Computed values

At the LAK on r²SCAN geometries level, an O atom (bonded to 2 In and 2 Zn; 2.50 Å from the defect) at an O vacancy (charge 0; the missing O was bonded to 2 In and 2 Zn; nearest metals Zn at 1.7 Å, In at 2.0 Å, In at 2.1 Å, Zn at 2.4 Å and In at 3.2 Å) in amorphous In-Ga-Zn-O (In:Ga:Zn = 1:1:2) (remark: such values missed their lab check; a learned potential made the glass) shows an oxygen-17 quadrupolar coupling C_Q of 1.93 MHz.
At the HSE06 on r²SCAN geometries level, an O atom (bonded to 1 Ga and 2 Zn; 2.75 Å from the defect) at an O vacancy holding one H (charge +1; as H on metal; the missing O was bonded to 2 In and 1 Zn; nearest metals In at 1.9 Å, In at 2.0 Å, In at 3.2 Å, Zn at 3.4 Å and In at 3.4 Å) in amorphous InGaZnO4 with a low mass density of 5.53 g cm⁻³ (remark: such values missed their lab check; a learned potential made the glass; includes a lasting rearrangement of the glass) shows an oxygen-17 quadrupolar coupling C_Q of 4.45 MHz.
According to r2SCAN meta-GGA, Σ3 (22-1)/(001)[1-10] ATGB in fcc Al has a largest interstitial void radius, measured to the nearest nucleus of 2.12 angstrom.
According to harmonic transition-state theory on RPBE//rev-vdW-DF2, Si3H8(ads) → SiH3SiH2SiH2(ads) + H(ads) on tetragonal MoSi2(112) (Si termination, Si precoverage 16.9 nm⁻²) (surface cell area 1.24 nm²) (remark: the layer has a lower arrangement that the search missed; the surface itself rearranges; counts from the reactant's rearranged layer) has a log₁₀ of the surface reaction probability per collision from the gas phase at 300 °C of -14.4.
At the r2SCAN meta-GGA level, an Al atom (bonded to 5 O at 1.77 to 1.98 Å; 3.7 Å into the amorphous Al2O3 from the electrode's outer plane) in a stack of amorphous Al2O3 between Ru(0001) electrodes (remark: one small model of the interface; the stack has a lower, rebuilt form) shows a ground-state Bader charge of Al of 2.59 e and an increase in electron population on the core-hole atom from states within about 1 eV of the Fermi energy of 0.00.
According to DFT-LDA, Al,Ta-codoped polar orthorhombic HfO2 (Pca2₁) with 6.25% Al and 6.25% Ta on the cation sites (zero stress, one Hf28Al2Ta2O64 SQS supercell, coherent switching path through the t-phase) (remark: not checked against measurements; the tetragonal structure is distorted) has a barrier height for polarization switching of 59.0 meV per formula unit, a ΔE between final and initial polarization states, E_final − E_initial, with dopants kept on their original sites of 2.5 meV per formula unit and a spontaneous polarization Ps (half the switched charge along c) of 53.1 μC/cm2.
At the HSE06 on r²SCAN geometries level, an O atom (bonded to 4 Zn at 1.95 to 1.99 Å) in amorphous Ga-Zn oxide (Ga:Zn = 1:2) (defect-free, quenched sample 2) (remark: such values missed their lab check; a learned potential made the glass) shows an oxygen-17 quadrupolar coupling C_Q of 1.70 MHz.
According to PBE0-D3(BJ)//ωB97X-D3(BJ), gaseous 1,3,5-C6H3F3 (name: 1,3,5-trifluorobenzene) (remark: not checked against measurements; the ion is at best metastable) has a VDE of the anion of 0.58 eV.
According to optB88-vdW//r²SCAN+rVV10, the reaction Mo(MeCp)(CO)2(NO) → Mo(MeCp)(CO)2* + NO* (Mo(MeCp)(CO)2(NO) = dicarbonyl(methylcyclopentadienyl)(nitrosyl)molybdenum) on bare Mo(110) surface (1.12 nm² supercell) (remark: r2SCAN+rVV10 missed its lab check on barriers; the adsorbed molecule has a nearly broken bond) has an activation barrier from the adsorbed state of 1.61 eV.
At the r2SCAN meta-GGA level, a substitutional nitrogen impurity (N_O) in an amorphous oxide of In and Zn in the atomic ratio 1:3 (O site, d(O–Zn) = 1.92, 1.96, 1.99, 2.02 Å in the pristine structure) (remark: a learned potential made the glass; not checked against measurements, and a related check on crystals missed; a single hole may be bound too weakly; one site in one model) shows a (1+/0) level's depth below the conduction band minimum of 0.10 eV and a (1+/0) level relative to the valence band maximum of 0.84 eV.
According to B3LYP-D4/C-PCM, transition state 2 of the aqueous-phase Ga(OH)2(H2O)-OGa(OH)2(H2O) + H2SO4 reaction (Ga–O scission, cluster model of Ga2O3) (3 further explicit waters, etchant at 1 mol/L, its parts already together, a path on which the metal first binds the new group; at this point: Ga-O breaks) has a d(Ga–O) for the bond to the leaving group of 2.992 angstrom and a magnitude of the imaginary frequency ν‡ of 69 cm^-1.
At the r²SCAN+rVV10 level, tricarbonyl(trimethylenemethane)ruthenium adsorbed on a full inhibitor layer of butylphosphonic acid (bound by BuPO3H2 + OH* → PC4H10O3* + H2O; 4.5 per nm²), less one molecule per cell, on hydroxylated (-111) surface of monoclinic ZrO2, with 4.5 bridging OH groups per nm² (1.33 nm² supercell) (remark: not checked against measurements; the reference layer relaxed to a lower form) shows an energy change on adsorption of the intact molecule (negative if bound) of -0.59 eV.
According to rev-vdW-DF2, the elementary step Ru(cyclo[CCHCHCHCH])(C2H5)(CO)2(ads) → Ru(C2H5)(CO)2(ads) + cyclo[CCHCHCHCH](ads) on the Ru(10-15) surface (remark: this method puts whole depositions too far uphill) has an energy change of the surface reaction, each species adsorbed on its own of -0.71 eV.
According to PBEsol ΔSCF on r²SCAN+rVV10 geometries, a surface Hf atom (bonded to 6 O, and to 2 F of the adsorbate; 1.3 Å below the adsorbate-free surface's top heavy atom) beside the adsorbed product of the step MoF6 → MoF5* + F* on pristine (-111) facet of m-HfO2 (adsorbate coverage of 0.76 per nm²) (remark: its lab check passed, but had no case like this; the product may have lower forms; less sure for a transition metal in a compound) has a ΔBE(Hf 4f7/2) vs. the substrate peak of 0.25 eV.
According to r2SCAN meta-GGA, a Zn atom (neighbours O at 1.93, 1.94, 2.07 and 2.08 Å; H at 1.79 Å; nearest metal Zn at 2.99 Å; 1.79 Å from the defect) at interstitial H (charge 0; as H on metal; nearest metals Zn at 1.8 Å, Zn at 2.0 Å, In at 2.2 Å, Zn at 3.1 Å and Zn at 3.1 Å) in amorphous In-Zn oxide (In:Zn = 1:2) (remark: a learned potential made the glass; the structure isn't a minimum in HSE06; this form is never the stable one in HSE06) has a spin-up minus spin-down s-electron count in the atomic PAW sphere of -0.012 electrons, a l = 1 projected spin population in the atom's PAW augmentation sphere of -0.002 electrons and a net spin of d character in the atom's projector augmented-wave sphere of 0.074 electrons.
At the r2SCAN meta-GGA level, an iodine-for-germanium substitution (I_Ge) in zincblende GeSi (remark: the spin is unsure) shows a number of unpaired electrons (q = +2) of 1, a number of unpaired electrons (q = 0) of 1, a local magnetic moment on the I atom in charge state +2, within its PAW sphere of 0.05 μ_B and a local magnetic moment on the I atom in charge state 0, within its PAW sphere of 0.08 μ_B.
According to HSE06 on r²SCAN geometries, an In atom (bonded to 6 O; to 5 O without the defect; 3.78 Å from the defect) at interstitial H (charge -1; as H on metal; nearest metals In at 1.9 Å, In at 2.0 Å, In at 2.8 Å, In at 2.8 Å and In at 3.1 Å) in amorphous In2O3 (remark: such values missed their lab check, which had only other elements; a learned potential made the glass; usually not the lowest form at this charge; includes a lasting rearrangement of the glass) has a quadrupole coupling constant C_Q of ¹¹⁵In of 138 MHz.
At the scalar-relativistic CCSD(T) level, a free pair of neutral lithium and chromium atoms (lowest potential curve found, separated-atom asymptote set to zero) (remark: not checked against measurements) shows an interaction potential at an internuclear distance of 1.3 Å of 5.588 eV.
According to DFT (PBEsol), Lu,Ta-codoped polar orthorhombic HfO2 (Pca2₁) with 3.12% Lu and 3.12% Ta on the cation sites (cell and ions relaxed to zero stress, single Hf30LuTaO64 SQS cell, single-domain state, 1 along the long axis, 3 along P measured from the fluorite phase) (remark: not checked against measurements) has a piezoelectric tensor component d33 of -2.0 pm/V, a piezoelectric tensor component d31 of -2.8 pm/V, a piezoelectric tensor component d32 of -1.8 pm/V, a piezoelectric tensor component d15 of -2.6 pm/V, a piezoelectric tensor component d24 of 7.7 pm/V and a d33,f of a substrate-clamped film along the c axis of -3.45 pm/V.
According to r²SCAN+SOC + Boltzmann transport with a constant mean free path, SrCo2Al9 in P6/mmm (relaxed using the r2SCAN functional) (remark: the same calculation in r2SCAN missed its lab check) has a weak-field ordinary Hall coefficient at 295 K with the magnetic field along the a axis of 12.9 ×10⁻¹⁰ m³/C, a weak-field ordinary Hall constant at 295 K for a c-axis field (positive if hole-like) of 6.58 ×10⁻¹⁰ m³/C and a low-field ordinary Hall constant at 295 K, averaged over field directions (positive if hole-like) of 10.8 ×10⁻¹⁰ m³/C.
At the r²SCAN + harmonic transition-state theory level, a single O vacancy in the near-interface region of an amorphous Al2O3/(-201)-oriented β-Ga2O3 structure (1.1 Å into the β-Ga2O3 from interface 1, total charge +1, reaction: H in the O vacancy → the vacancy + H on a nearby anion) (remark: one path at one site in one model; only H's modes are counted; no tunnelling; not checked against measurements) shows a factor by which the forward reaction is faster with hydrogen than with deuterium at 125 °C of 1.8 and a factor by which the forward reaction is faster with hydrogen than with deuterium at 400 °C of 1.6.
At the r²SCAN-D4//PBE0-D3(BJ) level, the gas-phase reaction Al(hfac)3 + H2O → Al(OH)(hfac)2 + Hhfac (hfac: hexafluoroacetylacetonato) (remark: not checked against measurements) shows a reaction enthalpy at 298 K of 108.3 kJ/mol.
At the LDA on r²SCAN+rVV10 geometries level, a free-standing (111) slab of polar orthorhombic (Pca21) Hf0.5Zr0.5O2 with 8 cation layers (polar axis c, Hf and Zr in alternate planes, in-plane lattice relaxed, with areas as cut, bare) (remark: not checked against measurements; includes the effect of the field from its faces' net charge) shows a slab energy in excess of the bulk crystal divided by the total area of both surfaces of 1.633 J m-2 and an energy with respect to the bulk monoclinic (P21/c) phase of 332.5 meV per cation.
According to harmonic transition-state theory on RPBE//rev-vdW-DF2, the detachment of a C atom from a C6* chain to give CCCCC* + C* on RuAl(100) with Al termination (chain-C6: a chain of bare carbon atoms) has a log10 k_fwd (s⁻¹) at 200 °C of -9.3, a log10 k_fwd (s⁻¹) at 300 °C of -5.6, a log10 k_fwd (s⁻¹) at 400 °C of -3.0 and a log10 of the reverse rate coefficient in s⁻¹ per surface site at 300 °C, for unit coverages of the reacting species of -0.6.